Simulation summary

a-InGaZnO$_4$ (cooling rate 270 K/ps), O atom (of a hydroxyl; neighbours Ga at 1.85 Å (which has 4 O), Ga at 1.99 Å (5 O); H at 0.982 Å; 0.98 Å from the defect) at interstitial H (charge +1; as a hydroxyl; nearest metals Ga at 2.3 Å, Zn at 2.5 Å, Zn at 2.6 Å, Ga at 2.6 Å and Zn at 2.8 Å), broadening of 1 eV, energy axis shifted so the ZnO peak matches experiment by LAK with a full core hole on r2SCAN geometries (remark: not checked against measurements; a learned potential made the glass; includes a lasting rearrangement of the glass) → O K-edge XANES peak height (absolute cross section, peak 1 of 3) 1.23 Mb, O K-edge XANES peak height (absolute cross section, 2nd of 3 peaks) 1.06 Mb, O K-edge XANES peak cross-section (peak 3 of 3) 0.58 Mb